1. non-crystalline InGaZnO4 formed by cooling at 270 kelvin per picosecond, O atom (of a hydroxyl; neighbours Zn at 2.05 Å (which has 4 O), Ga at 2.06 Å (5 O), In at 2.59 Å (6 O); H at 0.976 Å; 0.98 Å from the defect) at interstitial H (charge +1; as a hydroxyl; nearest metals Ga at 2.4 Å, Zn at 2.5 Å, Zn at 2.6 Å, In at 2.9 Å and Zn at 2.9 Å), 1 eV broadening, energy scale calibrated to ZnO's measured peak: r2SCAN with a full core hole (remark: such values missed their lab check; a learned potential made the glass; includes a lasting rearrangement of the glass) photon energy at which the O K-edge absorption cross section first reaches 0.25 Mb 533.68 eV, O K-edge XAS centroid (528–548 eV) 539.08 eV, energy position of peak 1 of 2 in the O K-edge X-ray absorption near-edge structure 536.2 eV, O K-edge NEXAFS peak energy (2nd peak out of 2) 542.6 eV